Calculated properties

We ran GGA-PBEsol on the B20 AlPt (001) surface (film thickness 7.3 Å) and found that its vacuum work function is 4.62 eV.

When AgAlCl4 (space group C2/m) is calculated with PET-OMat-S+D3(BJ) (machine-learned potential) (remark: without LO-TO splitting), the top zone-centre optical mode is 403 cm^-1.